a mean-field microkinetic model on r2SCAN+rVV10//rev-vdW-DF2 (worse than guessing on published processes) predicts that thermal ALD of NbSi2 on Si-terminated NbSi2(10-12) from NbCp(CO)4, then SiHCl3, then H2 (doses: 10 Pa for 2 s then 100 Pa for 10 s then 100 Pa for 10 s, with 5 s purges) (remark: this model missed its lab check; the model has no sink for the precursor's carbon, so any that stays limits growth; saturation is unsure, as dense layers rebuild the surface; no growth of NbSi2, with solid NbC favoured; that may be false, as this functional puts deposition too far uphill) has a net Nb growth per cycle (200 °C) of 0.00 atoms/nm², a net Si growth per cycle (200 °C) of 0.00 atoms/nm², a net Nb growth per cycle (400 °C) of -0.063 atoms/nm² and a net Si growth per cycle (400 °C) of -0.13 atoms/nm².